Computed values

CSi (No. 186), W on Si's site at the C core of the basal 30° Shockley partial, 4H polytype, Burgers vector 1/3⟨1-100⟩, line along ⟨11-20⟩, glide plane (0001), core structure: glide set, with its core atoms paired along the line, one defect per 12.3 Å of line by dielectric-dependent r²SCAN hybrid on r²SCAN geometries (remark: the same calculation in r2SCAN missed its lab check in Si) → segregation energy from the bulk (charge state +1) to the dislocation core (charge state 0), Fermi level at mid-gap, sign chosen so that positive means attraction 1.61 eV